Crystal & Space group & Theory & Enthalpy of formation [eV atom⁻¹] & experiment \\
\hline
Tm$_3$Cu$_4$Si$_4$ & Immm & r2SCAN & -0.69 & - \\
KGaTe$_2$ & I-42d & r2SCANh & -0.84 & - \\
Sc$_3$GaO & Pm-3m & r2SCAN+rVV10 & -1.68 & - \\
CuMg$_2$GaSe$_4$ & I-42m & r2SCAN & -0.99 & - \\
Bi$_2$SeS$_2$ & R3m & r2SCAN+rVV10 & -0.43 & - \\
WCo$_3$ & P-6m2 & r2SCAN & 0.30 & - \\
Ti3ZnB4 & P-6m2 & r2SCAN & -0.84 & - \\
CdIn4Sb4Se & R3m & r2SCAN+rVV10 & -0.29 & - \\
Li$_3$UO$_4$ & I4/mmm & r2SCAN+U & -2.82 & - \\
W$_2$B & I4/m & PBEsol & -0.30 & W2B (tetragonal C16 CuAl2-type, I4/mcm): formation enthalpy -65.3 kJ/mol (298 K) \\
BaSr$_2$O$_3$ & P-3m1 & r2SCAN & -2.88 & - \\
SrIr2O6 & P-31m & r2SCAN & -1.40 & - \\
kesterite-type Cu₂ZnGeS₄ & - & r2SCANh & -0.61 & - \\
GeAs$_3$S$_6$ & R3 & rev-vdW-DF2 & -0.13 & - \\
Mg$_2$SnS$_4$ & Pnma & r2SCAN & -1.16 & - \\
Ag2CuCoO4 & P2/m & r2SCAN+U+rVV10 & -0.71 & - \\
chalcopyrite CuAlTe$_2$ & - & r2SCAN+rVV10 & -0.40 & - \\
NaInS2 & R-3m & r2SCAN+rVV10 & -1.13 & - \\
Sc$_2$HfN$_3$ & Immm & r2SCAN & -2.18 & - \\
Rb$_2$Au$_3$ & Immm & r2SCAN+rVV10 & -0.30 & - \\
Na$_2$ZrN$_2$ & P-3m1 & rev-vdW-DF2 & -0.81 & - \\
Bi$_2$In$_2$Te$_5$ & P-3m1 & r2SCAN+rVV10 & -0.31 & - \\
NiGeF6 & R-3 & r2SCAN+U & -2.55 & - \\
Na$_2$SrO$_2$ & P-3m1 & r2SCAN & -1.99 & - \\
Ca$_2$Al$_6$O$_{11}$ & Pnnm & PBE0 & -3.17 & - \\
Tl$_2$Ag$_2$SnTe$_4$ & Fmm2 & r2SCAN & -0.26 & - \\
HgPdP$_2$O$_7$ & C2/c & r2SCAN+rVV10 & -1.71 & - \\
NbVO$_4$ & C2/m & r2SCAN+U & -2.80 & - \\
LuAlSi & Cmcm & r2SCAN & -0.62 & - \\
Ag$_6$TcF$_{12}$ & R-3 & r2SCAN & -1.58 & - \\
RhAs$_2$ & P2$_1$/c & HSE06 & -0.69 & - \\
scheelite-type LiYMo$_2$O$_8$ & I-4 & r2SCAN & -2.61 & - \\